Simulation summary

[r2SCAN] zinc-blende GaSb (F-43m), vacancy on Sb's site, charge +3 (remark: a lower structure may have been missed; this charge state may not be the stable one): distance from the vacancy site to its 4 nearest Ga neighbors = 3.20 Å